With rev-vdW-DF2, we obtain for the (110) surface of Sr2CaBN3 (space group P4/mmm) (5.2 Å film) (remark: doubtful: it includes the strain energy of another functional's geometry) an E_surf of 0.65 J/m2.
With r2SCAN meta-GGA, we obtain for a (100) slab of PtTa (space group Pmma, No. 51) (11.5 Å film) an E_surf of 2.39 J/m2.
Calculations on the (10-10) surface of Sc3FeIn3Ge2 (space group P-62m) (18.3 Å film) with DFT (PBEsol) yield an E_surf of 1.19 J/m2.
Calculations on a (100) slab of Ga₃CoHf₃ (space group C2/m, No. 12) (9.3 Å film) with DFT (PBEsol) yield an E_surf of 2.07 J/m2.